{"compound": "Mn3Si4", "space_group": "I4/mmm", "system": "(105) surface", "method": "r2SCAN", "WF [eV]": 4.77}
{"compound": "K3Rb3Se13Sn3Zn4", "space_group": "R3m", "method": "the study of doping limits (r2SCAN+rVV10, against HSE06's band edges)", "E_C − E_F at the n-type doping limit [eV]": 0.55, "p-type doping limit relative to the valence band maximum [eV]": 0.29, "min(n-type doping limit below CBM, p-type doping limit above VBM) [eV]": 0.29}